{"formula": "TiN(100) surface without adsorbates", "case": "recoil ejection of N from the surface, kick 50° from the outward normal at a random open azimuth to the N atom, which has 5 N-Ti bonds to the surface and is outermost, 0.71 nm² cell at 0 K, one trajectory after a recoil of 12.61 eV", "xc": "r2SCAN molecular dynamics", "local moment μ_N (within atomic spheres, t = 68.26 fs) [μ_B]": 1.80}
{"formula": "ZrO2", "sg": "P42/nmc", "case": "tetragonal structure, in shear on (010) along [100], other stresses relaxed", "xc": "DFT (PBEsol)", "remark": "past the first instability in r2SCAN", "shear stress (true) at 10.5% applied shear strain [GPa]": 16.3, "shear stress (true) at 14% applied shear strain [GPa]": 20.4, "shear stress (true) at 17.5% applied shear strain [GPa]": 23.4, "shear stress (true) at 19.8% applied shear strain [GPa]": 24.1, "shear stress (true) at 21% applied shear strain [GPa]": 24.1, "shear stress (true) at 21.9% applied shear strain [GPa]": 23.5}
{"formula": "a free-standing (112) film of 6 cation layers cut from anatase (I41/amd) TiO2", "case": "with 2 H2O taken up on each face per 29 Å² cell", "xc": "LDA on r2SCAN+rVV10 geometries", "remark": "not checked against measurements; sensitive to the arrangement of H", "magnitude of the vacuum-level offset between the two faces [eV]": 0.01}
{"formula": "gaseous mmp", "case": "name: 1-methoxy-2-methyl-2-propoxyl radical", "xc": "CCSD(T)//ωB97X-D3(BJ)", "remark": "not checked against measurements", "ionisation energy (vertical) [eV]": 9.33, "adiabatic ionisation energy to the rearranged cation [eV]": 5.55, "vertical first electron affinity [eV]": 1.86, "VDE of the anion [eV]": 2.18}
{"formula": "a-HfO2 slab with 6.7 surface OH per nm²", "case": "dimethylbis(methylcyclopentadienyl)hafnium adsorbed on a full inhibitor layer of butanethiol (bound by BuSH + OH* → C4H9S* + H2O; 3.3 per nm²), less one molecule per cell,, 1.19 nm² slab cell, gas phase at 10 Pa", "xc": "transition-state theory on HSE06-D3(BJ)//r2SCAN+rVV10", "remark": "not checked against measurements; one patch of a glass that a learned potential made; with estimated vibrations", "log10 of the fractional coverage of physisorbed or chemisorbed intact molecules in equilibrium with the gas at 250 °C, not counting reactions": -5.8}
{"formula": "WAl5", "sg": "P6322", "case": "(10-11) surface, outer planes as cut: Al/Al/Al/W at depths of 0.0/0.3/0.7/1.0 Å", "xc": "optB88-vdW//rev-vdW-DF2", "remark": "not checked against measurements; the surface reconstructs far from this termination", "workfunction [eV]": 4.43}
{"formula": "AlN (aluminium nitride)", "case": "Ge–vacancy defect pair (Ge_Al–V_Al), most stable configuration of each charge state", "xc": "HSE06 hybrid DFT", "remark": "not checked against measurements", "CTL (-1/-2) referenced to the valence band edge, cell volume changed hydrostatically by -1.5% [eV]": 2.456, "CTL (-1/-2) referenced to the valence band edge, cell volume changed hydrostatically by +1.5% [eV]": 2.386, "ε(-1/-2) − E_VBM at -2% biaxial (001) strain [eV]": 2.644, "ε(-1/-2) − E_VBM at +2% biaxial (001) strain [eV]": 2.152, "defect level E(-1/-2) − Ev in the most stable orientation, uniaxially stressed along [100] to -1% strain [eV]": 2.468, "defect level E(-1/-2) − Ev in the most stable orientation, uniaxially stressed along [100] to +1% strain [eV]": 2.371}
{"formula": "gaseous OsI3⁺", "case": "triplet, cation of: osmium triiodide", "xc": "PBE0-D3(BJ)//ωB97X-D3(BJ)", "remark": "the singlet is spin-contaminated, so the true gap is probably about twice this", "ΔE_elec(singlet − triplet) [eV]": 0.32}